[r²SCAN] aluminium nitride (P6₃mc), ordered alloy with Cd substituting for 1 of 8 Al atoms, wurtzite structure, neutral Al7CdN8 cell of symmetry P3m1, in tension along [0001], other stresses relaxed: total magnetic moment of the 16-atom cell at a tensile strain of 12.5% = 1 μB, total magnetic moment of the 16-atom cell at a tensile strain of 13.8% = 1 μB